Formula & Case & Theory & Remark & Result \\
\hline
clean Pt(111) & ordered monolayer of the phosphonic acid C12H27O3P (R-PO(OH)2 → RPO3H* + ½ H2, R = dodecyl), 3.75 molecules per square nanometre, with 1 in the computational cell & optB88-vdW on rev-vdW-DF2 geometries & this kind of calculation missed its lab check; such changes were mostly too negative; noisy by about 0.05 eV & work-function modification Δϕ due to the coating -1.76 eV \\
bare RuAl(110) & ordered monolayer of the thiol C12H23F3S (R-SH → RS* + ½ H2, R = 12,12,12-trifluorododecyl), 3.99 molecules per nm², 1 per cell & optB88-vdW on rev-vdW-DF2 geometries & this kind of calculation missed its lab check; r2SCAN+rVV10's magnetism here may be an artefact; such changes were mostly too negative; noisy by about 0.05 eV & work-function modification Δϕ due to the coating 0.01 eV \\
clean Al(111) & ordered monolayer of the thiol C11H25NS (R-SH → RS* + ½ H2, R = 11-aminoundecyl), 3.63 molecules per square nanometre, with 1 in the computational cell & BEEF-vdW on rev-vdW-DF2 geometries & this kind of calculation missed its lab check; such changes were mostly too negative; a thicker slab binds a little more weakly & work-function modification Δϕ due to the coating -0.48 eV \\
clean Ni(111) & ordered monolayer of the thiol C10H5F17S (R-SH → RS* + ½ H2, R = 1H,1H,2H,2H-perfluorodecyl), 2.4 molecules per square nanometre, with 1 in the computational cell & optB88-vdW on rev-vdW-DF2 geometries & this kind of calculation missed its lab check; such changes were mostly too negative; noisy by about 0.05 eV & work-function modification Δϕ due to the coating -0.29 eV \\
bare monoclinic HfO2(001) & ordered monolayer of the sulfonic acid C10H5F17O3S (R-SO3H → RSO3* + H*, R = 1H,1H,2H,2H-perfluorodecyl, H* on a surface anion), 3.79 molecules per nm², 1 per cell & optB88-vdW on rev-vdW-DF2 geometries & this kind of calculation missed its lab check; such changes were mostly too negative; the surface may rebuild to a lower form & vacuum level shift ΔE_vac on coating, excluding band bending 0.26 eV \\
clean monoclinic ZrO2(001) & ordered monolayer of the phosphonic acid C10H6F17O3P (R-PO(OH)2 → RPO3H* + H*, R = 1H,1H,2H,2H-perfluorodecyl, H* on a surface anion), 1.86 molecules per square nanometre, with 1 in the computational cell & optB88-vdW on rev-vdW-DF2 geometries & this kind of calculation missed its lab check; such changes were mostly too negative; the surface may rebuild to a lower form; protons moved, so the layer isn't quite the equation's product; includes a rearrangement of the surface; the reference surface relaxed to a lower form & vacuum level shift ΔE_vac on coating, excluding band bending -0.59 eV \\
bare rutile TiO2(110) & ordered monolayer of the carboxylic acid C5H10O2 (R-COOH → RCOO* + H*, R = butyl, H* on a surface anion), 3.49 molecules per nm², 2 per cell & optB88-vdW on rev-vdW-DF2 geometries & this kind of calculation missed its lab check; sensitive to the slab's thickness; such changes were mostly too negative; protons moved, so the layer isn't quite the equation's product & vacuum level shift ΔE_vac on coating, excluding band bending -1.77 eV \\
clean Ru(0001) & ordered monolayer of the phosphonic acid C18H39O3P (R-PO(OH)2 → RPO3H* + ½ H2, R = octadecyl), 3.17 molecules per square nanometre, with 1 in the computational cell & rev-vdW-DF2 & this kind of calculation missed its lab check; such changes were mostly too negative & work-function modification Δϕ due to the coating -2.22 eV \\
α-quartz SiO2(0001) with 9.7 geminal silanols per nm² & ordered monolayer of the aminosilane C22H49NSi (O-H* + R-SiMe2(NMe2) → O-SiMe2R* + HNMe2, R = octadecyl), 3.25 molecules per nm², 2 per cell & rev-vdW-DF2 & this kind of calculation missed its lab check; such changes were mostly too negative & vacuum level shift ΔE_vac on coating, excluding band bending -1.39 eV \\
clean Ta(110) & ordered monolayer of the carboxylic acid C3H6O2 (R-COOH → RCOO* + ½ H2, R = ethyl), 5.21 molecules per square nanometre, with 2 in the computational cell & r²SCAN+rVV10 on rev-vdW-DF2 geometries & this kind of calculation missed its lab check; such changes were mostly too negative; a carboxylate has bent over, and binds through its carbon too & work-function modification Δϕ due to the coating -1.44 eV \\
bare W(110) & ordered monolayer of the alcohol C10H5F17O (R-OH → RO* + ½ H2, R = 1H,1H,2H,2H-perfluorodecyl), 2.36 molecules per nm², 1 per cell & rev-vdW-DF2 & this kind of calculation missed its lab check; such changes were mostly too negative & work-function modification Δϕ due to the coating -0.87 eV \\
clean Ir(111) & ordered monolayer of the carboxylic acid C12H22O2 (R-COOH → RCOO* + ½ H2, R = undec-10-enyl), 3.93 molecules per square nanometre, with 1 in the computational cell & r²SCAN+rVV10 on rev-vdW-DF2 geometries & this kind of calculation missed its lab check; such changes were mostly too negative & work-function modification Δϕ due to the coating -1.78 eV \\
bare Pd(111) & ordered monolayer of the thiol C4H10S (R-SH → RS* + ½ H2, R = butyl), 3.81 molecules per nm², 1 per cell & optB88-vdW on rev-vdW-DF2 geometries & this kind of calculation missed its lab check; r2SCAN+rVV10's magnetism here may be an artefact; such changes were mostly too negative; noisy by about 0.05 eV & work-function modification Δϕ due to the coating -1.58 eV \\
bare Cu(110) & ordered monolayer of the thiol C4H10S (R-SH → RS* + ½ H2, R = butyl), 5.58 molecules per nm², 1 per cell & BEEF-vdW on rev-vdW-DF2 geometries & this kind of calculation missed its lab check; without the metal adatoms that real thiolates bind; such changes were mostly too negative; a thicker slab binds a little more weakly & work-function modification Δϕ due to the coating -0.51 eV \\
H-covered diamond(111) with one H per top C site & ordered monolayer of the alkene C8H8 (C-H* + R-CH=CH2 → C-CH2CH2R*, R = phenyl), 3.65 molecules per square nanometre, with 1 in the computational cell & optB88-vdW on rev-vdW-DF2 geometries & this kind of calculation missed its lab check; such changes were mostly too negative & vacuum level shift ΔE_vac on coating, excluding band bending -0.03 eV \\
bare WC(0001), ending in W & ordered monolayer of the phosphonic acid C6H7O3P (R-PO(OH)2 → RPO3H* + ½ H2, R = phenyl), 3.9 molecules per square nanometre, with 2 in the computational cell & optB88-vdW on rev-vdW-DF2 geometries & this kind of calculation missed its lab check; such changes were mostly too negative; noisy by about 0.05 eV & work-function modification Δϕ due to the coating -2.81 eV \\
bare TiC(100) & ordered monolayer of the carboxylic acid C5H10O2 (R-COOH → RCOO* + ½ H2, R = butyl), 5.36 molecules per nm², 1 per cell & optB88-vdW on rev-vdW-DF2 geometries & this kind of calculation missed its lab check; such changes were mostly too negative; noisy by about 0.05 eV & work-function modification Δϕ due to the coating -0.33 eV \\
bare β-Ga2O3(010) & ordered monolayer of the sulfonic acid C6H6O3S (R-SO3H → RSO3* + H*, R = phenyl, H* on a surface anion), 4.37 molecules per nm², 3 per cell & BEEF-vdW on rev-vdW-DF2 geometries & this kind of calculation missed its lab check; such changes were mostly too negative & vacuum level shift ΔE_vac on coating, excluding band bending -1.72 eV \\
uncoated TiN(100) substrate & ordered monolayer of the sulfonic acid C4H10O3S (R-SO3H → RSO3* + ½ H2, R = butyl), 4.48 molecules per square nanometre, with 2 in the computational cell & BEEF-vdW on rev-vdW-DF2 geometries & this kind of calculation missed its lab check; such changes were mostly too negative & work-function modification Δϕ due to the coating 1.17 eV \\
bare β-Mo2N(001) & ordered monolayer of the phosphonic acid C4H11O3P (R-PO(OH)2 → RPO3H* + ½ H2, R = butyl), 3.69 molecules per nm², 2 per cell & BEEF-vdW on rev-vdW-DF2 geometries & this kind of calculation missed its lab check; r2SCAN+rVV10's magnetism here may be an artefact; such changes were mostly too negative; protons moved, so the layer isn't quite the equation's product & work-function modification Δϕ due to the coating -0.87 eV \\
uncovered (110) surface of SnO2 with the rutile structure & ordered monolayer of the phosphonic acid C8H19O3P (R-PO(OH)2 → RPO3H* + H*, R = octyl, H* on a surface anion), 2.33 molecules per square nanometre, with 1 in the computational cell & r²SCAN+rVV10 on rev-vdW-DF2 geometries & this kind of calculation missed its lab check; sensitive to the slab's thickness; such changes were mostly too negative; protons moved, so the layer isn't quite the equation's product & vacuum level shift ΔE_vac on coating, excluding band bending -1.28 eV \\
bare NiAl(110) & ordered monolayer of the carboxylic acid C12H25NO2 (R-COOH → RCOO* + ½ H2, R = 11-aminoundecyl), 3.46 molecules per nm², 2 per cell & BEEF-vdW on rev-vdW-DF2 geometries & this kind of calculation missed its lab check; such changes were mostly too negative & work-function modification Δϕ due to the coating -2.19 eV \\
clean Ag(111) & ordered monolayer of the phosphonic acid C7H9O3P (R-PO(OH)2 → RPO3H* + ½ H2, R = benzyl), 3.47 molecules per square nanometre, with 1 in the computational cell & BEEF-vdW on rev-vdW-DF2 geometries & this kind of calculation missed its lab check; such changes were mostly too negative & work-function modification Δϕ due to the coating -0.35 eV \\
bare AlN(10-10) & ordered monolayer of the carboxylic acid C7HF5O2 (R-COOH → RCOO* + H*, R = pentafluorophenyl, H* on a surface anion), 4.32 molecules per nm², 2 per cell & r²SCAN+rVV10 on rev-vdW-DF2 geometries & this kind of calculation missed its lab check; such changes were mostly too negative & vacuum level shift ΔE_vac on coating, excluding band bending 0.37 eV \\
wurtzite ZnO, clean (10-10) surface & ordered monolayer of the thiol C11H24S (R-SH → RS* + H*, R = undecyl, H* on a surface anion), 3.98 molecules per square nanometre, with 2 in the computational cell & optB88-vdW on rev-vdW-DF2 geometries & this kind of calculation missed its lab check; such changes were mostly too negative & vacuum level shift ΔE_vac on coating, excluding band bending -0.79 eV \\
β-Si3N4(0001) surface with 6.0 OH/nm² and 6.0 NH/nm² & ordered monolayer of the aminosilane C11H19NSi (O-H* + R-SiMe2(NMe2) → O-SiMe2R* + HNMe2, R = benzyl), 2 molecules per square nanometre, with 1 in the computational cell & optB88-vdW on rev-vdW-DF2 geometries & this kind of calculation missed its lab check; such changes were mostly too negative & vacuum level shift ΔE_vac on coating, excluding band bending -0.95 eV \\
bare tetragonal SrTiO3(001), TiO2-ended & ordered monolayer of the sulfonic acid C12H26O3S (R-SO3H → RSO3* + H*, R = dodecyl, H* on a surface anion), 2.2 molecules per nm², 2 per cell & optB88-vdW on rev-vdW-DF2 geometries & this kind of calculation missed its lab check; such changes were mostly too negative & vacuum level shift ΔE_vac on coating, excluding band bending 0.50 eV \\
clean Re(0001) & ordered monolayer of the amine C10H6F17N (R-NH2 → RNH2*, R = 1H,1H,2H,2H-perfluorodecyl), 3.81 molecules per square nanometre, with 1 in the computational cell & optB88-vdW on rev-vdW-DF2 geometries & this kind of calculation missed its lab check; such changes were mostly too negative; noisy by about 0.05 eV & work-function modification Δϕ due to the coating -1.44 eV \\
hydroxylated α-Al2O3(0001) (15.3 bridging OH/nm²) & ordered monolayer of the aminosilane C15H33NSi (O-H* + R-SiMe2(NMe2) → O-SiMe2R* + HNMe2, R = undec-10-enyl), 3.41 molecules per square nanometre, with 2 in the computational cell & optB88-vdW on rev-vdW-DF2 geometries & this kind of calculation missed its lab check; such changes were mostly too negative & vacuum level shift ΔE_vac on coating, excluding band bending 0.76 eV \\
bare CoSi2(111), ending in a Si-Co-Si trilayer & ordered monolayer of the carboxylic acid C13H26O2 (R-COOH → RCOO* + ½ H2, R = dodecyl), 3.28 molecules per square nanometre, with 2 in the computational cell & rev-vdW-DF2 & this kind of calculation missed its lab check; such changes were mostly too negative & work-function modification Δϕ due to the coating -2.26 eV \\
uncoated MgO(100) substrate & ordered monolayer of the alcohol C4H10O (R-OH → RO* + H*, R = butyl, H* on a surface anion), 3.79 molecules per square nanometre, with 1 in the computational cell & optB88-vdW on rev-vdW-DF2 geometries & this kind of calculation missed its lab check; such changes were mostly too negative; protons moved, so the layer isn't quite the equation's product & vacuum level shift ΔE_vac on coating, excluding band bending -0.38 eV \\
bare θ-TaN(0001), ending in Ta & ordered monolayer of the carboxylic acid C13H26O2 (R-COOH → RCOO* + ½ H2, R = dodecyl), 5.38 molecules per nm², 2 per cell & BEEF-vdW on rev-vdW-DF2 geometries & this kind of calculation missed its lab check; such changes were mostly too negative; a carboxylate has bent over, and binds through its carbon too & work-function modification Δϕ due to the coating -1.59 eV \\